{"formula": "clean W(110)", "case": "surface W atom (bonded to 10 W, and to C and In of the adsorbate; level with the adsorbate-free surface's top heavy atom) beside the adsorbed product of the step InMe3 → InMe2* + Me*, coverage = 0.88/nm2", "xc": "r²SCAN+rVV10", "remark": "the product may have lower forms", "min. W-W bond distance [Å]": 2.71, "max. W-W bond distance [Å]": 3.16, "length of the W-C bond to the adsorbed species [Å]": 2.30, "length of the W-In bond to the adsorbed species [Å]": 3.33}
{"formula": "bare Ir(111)", "case": "ordered monolayer of the sulfonic acid C12H26O3S (R-SO3H → RSO3* + ½ H2, R = dodecyl)", "xc": "BEEF-vdW on rev-vdW-DF2 geometries", "remark": "this kind of calculation missed its lab check", "grafting density giving the lowest per-molecule energy (of 3.93, 4.49 and 5.24) [molecules/nm²]": 3.93}
{"formula": "GeH4 on clean Cu(100)", "case": "coverage 0.99 per nm², reacted: split into GeH3 (on Cu) and H (on Cu), 1 Ge-H bond opened", "xc": "r²SCAN+rVV10", "shortest Ge(adsorbate)-Cu(surface) bond length [Å]": 2.48, "shortest H(adsorbate)-Cu(surface) bond length [Å]": 1.65}
{"formula": "boron nitride", "sg": "F-43m, No. 216", "case": "B primary knock-on atom (PKA), T = 0 K, N = 184 atoms, CN = 4 (N), PKA direction [-1 1 0.2], 43° off the PKA→N bond vector, impact parameter b = 0.3 Å to B 2.5 Å ahead", "xc": "r²SCAN molecular dynamics", "remark": "not checked against measurements; from the kinematics of one head-on collision with a free atom", "minimum incident H ion energy to transfer the threshold displacement energy (any surviving defect) [eV]": 359, "minimum incident He ion energy to transfer the threshold displacement energy (any surviving defect) [eV]": 142, "minimum incident B ion energy to transfer the threshold displacement energy (any surviving defect) [eV]": 112, "minimum incident F ion energy to transfer the threshold displacement energy (any surviving defect) [eV]": 121, "minimum incident Ar ion energy to transfer the threshold displacement energy (any surviving defect) [eV]": 167, "minimum incident As ion energy to transfer the threshold displacement energy (any surviving defect) [eV]": 254}
{"formula": "C-doped 2H-WSe2 (P63/mmc) with 2.08% of Se sites substituted (6.7×10²⁰ cm⁻³)", "case": "bulk layered structure, periodically repeated neutral impurities, r2SCAN+rVV10 lattice of the pure host, spin-orbit coupling not included", "xc": "LAK on r²SCAN+rVV10 geometries", "remark": "not checked against measurements", "band velocity relative to the undoped band's, corrected for the dopant array's band folding, valence band, at the level one hole per dopant would reach": 0.69, "Bloch spectral weight retained by the unfolded valence band at the level corresponding to one hole per dopant [%]": 81, "atom-projected C fraction of the valence band at EF for a hole density equal to the dopant density [%]": 1.4, "pre-doping valence-band weight on the substituted host atom at the energy reached by one hole per dopant [%]": 0.5}
{"formula": "carborundum", "sg": "P63mc, No. 186", "case": "6H phase, stretched in the [2-1-10] direction, transverse and shear stresses relaxed", "xc": "HSE06 on r²SCAN geometries", "remark": "the same calculation in r2SCAN missed its lab check", "ideal tensile strength estimated at the r2SCAN peak strain [GPa]": 60.6}
{"formula": "amorphous InGaZnO4 of low density (4.75 g/cm³)", "case": "O atom (bonded to 1 In, 1 Ga and 1 Zn; 3.14 Å from the defect) at an O vacancy holding one H (charge +1; as H on metal; the missing O was bonded to 2 In and 1 Ga; nearest metals Ga at 1.7 Å, In at 2.2 Å, In at 2.3 Å, Ga at 3.0 Å and Zn at 3.1 Å)", "xc": "DFT (r2SCAN)", "remark": "such values missed their lab check; a learned potential made the glass", "¹⁷O QCC (C_Q) [MHz]": -3.73, "asymmetry parameter η of the electric field gradient tensor": 0.42}
{"formula": "the aqueous cleavage of the In-N bond of InF2(H2O)-NHIn(OH)2(H2O) (a cluster model of InN) by F⁻", "case": "3 further explicit waters, etchant at 1 mol/L, a path on which the metal first binds the new group", "xc": "PBE0-D3(BJ)/SMD//B3LYP-D4", "remark": "this method missed its lab check; the change with temperature is unreliable; the metal has fewer neighbors than in many solids, so may react far more easily than its film; the metal may hold too few waters; ωB97M-V's barriers on metals are below measured ones; forms with a further bridge, which can be much lower, were left out", "log10 of the Eyring rate constant per bond (s⁻¹) at 80 °C and 1 M etchant": 1.8}
{"formula": "clean Pt(111)", "case": "surface Pt atom (bonded to 9 Pt, and to O of the adsorbate; 0.1 Å above the adsorbate-free surface's top heavy atom) beside intact adsorbed MoO2Cl2, coverage = 0.94/nm2", "xc": "r²SCAN ΔSCF on r²SCAN+rVV10 geometries", "remark": "its lab check passed, but had no case like this; partly dissociated, with a bond stretched by over 18%", "Pt 4f7/2 core-level binding energy (CLBE, Fermi-level reference, aligned to one measured peak) [eV]": 71.23, "ΔEB(Pt 4f7/2) relative to the substrate line [eV]": 0.17, "Pt 4f7/2 initial-state shift vs. the substrate line [eV]": 0.13, "final-state (screening) contribution to the Pt 4f7/2 binding energy shift from the substrate line [eV]": 0.04}
{"formula": "amorphous Ga-Zn oxide (Ga:Zn = 1:2)", "case": "O atom (of those within 4 Å) whose 1s level changes most at an O vacancy holding one H (charge +1)", "xc": "r²SCAN ΔSCF", "remark": "not checked against measurements; a learned potential made the glass; some sites include a lasting rearrangement of the glass", "1-standard-deviation spread of the O 1s XPS chemical shift over 21 sites [eV]": 0.34}
{"formula": "chlorinated monoclinic HfO2(-111), with 9.2 Cl per nm²", "case": "reaction Hf(OH)2* + 2 Cl* → Hf vacancy + HfCl2(OH)2(g) at a top Hf atom (originally bonded to 4 O and 3 Cl), 1.31 nm² cell", "xc": "HSE06-D3(BJ)//r²SCAN+rVV10", "remark": "not checked against measurements; a state may be metastable; includes the strain of a crowded layer; may include a rearrangement of the surface", "E_des of the etch product [eV]": 3.49}
{"formula": "wurtzite gallium mononitride", "case": "complex formed by a phosphorus dopant on a nitrogen site and an iron dopant on a gallium site (P_N–Fe_Ga), charge +1, spin 2, about C3v symmetry, nucleus: Ga with 4 N at 1.96 Å, 5.58 Å from the atom with the most spin", "xc": "DD-PBE0 on HSE06 geometries", "remark": "may be spin-contaminated; the isotropic part lacks core polarization", "⁶⁹Ga isotropic hyperfine coupling [MHz]": -1.67, "Ga-69 dipolar hyperfine constant A_dip (A∥ = A_iso + 2A_dip) [MHz]": 0.08}
{"formula": "amorphous In-Zn-O with In:Zn = 2:1", "case": "O atom (of a hydroxyl; neighbours Zn at 2.04 Å (which has 4 O), In at 2.21 Å (6 O), In at 2.27 Å (5 O); H at 0.981 Å; 0.98 Å from the defect) at interstitial H (charge +1; as a hydroxyl; nearest metals Zn at 2.4 Å, Zn at 2.5 Å, In at 2.6 Å, In at 2.7 Å and In at 2.9 Å)", "xc": "LAK with a full core hole on r²SCAN geometries", "remark": "such values missed their lab check; a learned potential made the glass", "shift in the O K-edge absorption threshold with respect to the same atom without the defect [eV]": 2.40, "shift in the center of gravity of the O K-edge absorption relative to the same atom without the defect [eV]": 0.99}
{"formula": "amorphous Ga-Zn-O with Ga:Zn = 2:1", "case": "Ga atom (bonded to 4 O; 3.14 Å from the defect) at interstitial H (charge +1; as a hydroxyl; nearest metals Ga at 2.4 Å, Zn at 2.4 Å, Ga at 2.6 Å, Ga at 3.1 Å and Ga at 3.3 Å)", "xc": "HSE06 on r²SCAN geometries", "remark": "such values missed their lab check; a learned potential made the glass; the sign means little, as η is near 1", "NQCC C_Q for Ga-71 [MHz]": -14.0}
{"formula": "the reaction N2O* → NO* + N* on Mo(110) precovered with 1.8 CH2CHCHCH2 per nm²", "case": "1.12 nm² cell", "xc": "optB88-vdW//rev-vdW-DF2", "remark": "the same calculation in rev-vdW-DF2 missed its lab check on clean surfaces' barriers; the layer rearranges into a lower form than its reference; the layer has a lower arrangement that the search missed; the layer rearranges into a higher form than its reference, and a lower one may exist", "Ea of the reverse step, with the products adsorbed apart as the reference [eV]": 2.67}
{"formula": "a single Nb adatom on bare AlN(10-10)", "xc": "DFT (PBEsol)", "remark": "the same calculation in r2SCAN+rVV10 missed its lab check on barriers; assumes that the spin changes freely along the path; functionals disagree on its spin", "lowest-barrier direction's hop activation energy [eV]": 0.835, "Ea for hopping along the second-fastest diffusion direction [eV]": 2.890}
{"formula": "dangling bond on a Ga atom back-bonded to two As and one O, near the interface between Al2O3 and GaAs(001) terminated by Ga", "case": "0.5 Å into the GaAs from interface 2, the lower cation-terminated (001) face of GaAs against Al2O3, total charge 0, reaction: Ga• + HF → Ga-F + H", "xc": "HISS", "remark": "one path at one site in one model; not checked against measurements", "reaction energy from isolated reactants to isolated products [eV]": 0.35}
{"formula": "amorphous In-Ga-Zn oxide (In:Ga:Zn = 3:2:1)", "case": "Zn atom (bonded to 5 O; 3.89 Å from the defect) at interstitial H (charge -1; as H on metal; nearest metals In at 1.9 Å, In at 2.2 Å, In at 2.7 Å, In at 2.8 Å and Ga at 2.9 Å)", "xc": "DFT (r2SCAN)", "remark": "not checked against measurements; a learned potential made the glass; usually not the lowest form at this charge; without the cell's charged background, about 0.2 eV higher per unit of positive charge; with the core hole its sign may differ", "Zn 1s BE shift (initial state only) vs. mean Zn BE of the defect-free film [eV]": -0.21, "initial-state zinc 1s core-electron binding energy minus that of the same atom without the defect [eV]": -0.38}
{"formula": "ligand redistribution Si(CH3)2(OCH3)2(g) + Al(CH3)3(g) → Si(CH3)3(OCH3)(g) + Al(CH3O)(CH3)2(g)", "xc": "transition-state theory with Eckart tunneling on ωB97M-V//ωB97X-D3(BJ)", "remark": "not checked against measurements", "log10 of the fraction of collisions leading to reaction at 100 °C (high-pressure limit)": -13.2, "log10 of the fraction of collisions leading to reaction at 200 °C (high-pressure limit)": -12.0, "log10 of the fraction of collisions leading to reaction at 300 °C (high-pressure limit)": -11.1, "log10 of the fraction of collisions leading to reaction at 400 °C (high-pressure limit)": -10.5}
{"formula": "hydroxylated α-Al2O3(0001), with 15.3 bridging OH per nm²", "case": "band of the antisymmetric deformation of SiH3 bonded to O (mixed with the O-Si stretch of SiH3 bonded to O; 2 modes per cell) at the reacting site after the step O-H* + SiH3(NSi2H6) → O-SiH3* + disilazane, 1.4 nm² cell", "xc": "rev-vdW-DF2", "remark": "not checked against measurements; the product may have lower forms", "IIR per cell (E ⊥ surface) [km/mol]": 90}
{"formula": "ZnTe:Al (F-43m, [Al] = 1.1×10²¹ cm⁻³, 6.25% of the Zn sublattice)", "case": "neutral dopants in a periodic supercell, lattice constants fixed at the undoped r2SCAN+rVV10 values, without SOC", "xc": "TASK on r²SCAN geometries", "remark": "not checked against measurements", "height of the Fermi level above the conduction band bottom for rigid-band doping of the pure crystal to the same free-electron density [eV]": 0.592, "rigid-band density of states at the Fermi level of the undoped host at the same electron concentration [per eV per cm³]": 6.2e+21}
{"formula": "gaseous Ru(OH)4", "case": "name: tetrahydroxoruthenium", "xc": "binary-encounter-Bethe (BEB) theory on G0W0 levels//ωB97X-D3(BJ)", "remark": "not checked against measurements", "maximum total EI cross section [Å²]": 14.0, "electron energy E_max at peak ionization cross section [eV]": 90}
{"formula": "GaSb (F-43m) with Zn on 6.25% of the Ga sites (1.1×10²¹ cm⁻³)", "case": "periodic array of neutral dopants, at the undoped r2SCAN+rVV10 lattice, no spin-orbit coupling", "xc": "HSE06 on r²SCAN geometries", "remark": "not checked against measurements", "Fermi level position below the valence band maximum of the undoped host at the same hole concentration with a jellium background [eV]": 0.388}
{"formula": "AlCl3* → AlCl2* + Cl* on Al/Cu-terminated θ-CuAl2(101)", "xc": "rev-vdW-DF2", "remark": "this method puts whole depositions too far uphill", "energy of reaction with all species adsorbed separately [eV]": 0.02}